Computed values

Task: estimate the r²SCAN+rVV10 result for an inhibitor layer of methoxytrimethylsilane (bound by SiMe3(OMe) → SiC4H11O* + ½ H2) on clean Cu(111) surface (1.48 nm² supercell, coverage of 0.7 molecules/nm²) (remark: this layer may not form).
Answer: mean length of the C-Cu bonds to the surface 2.24 Å, mean length of the O-Cu bonds to the surface 2.18 Å, mean Bader charge of a molecule's largest adsorbed fragment -0.38 e and change in the cell's dipole moment from the uninhibited surface (positive if its positive end points outward) 0.69 e Å